Computed values

| crystal | symmetry | method | heat of formation [eV atom⁻¹] |
|---|---|---|---|
| Y2PtSnO6 | R-3 | PBE | -1.96 |